First-principles data

Task: estimate the B2GP-PLYP-D3(BJ)//ωB97X-D3(BJ) result for the gas-phase dissociation MoCl4I → MoCl3I + Cl (remark: not checked against measurements).
Answer: D_0 2.10 eV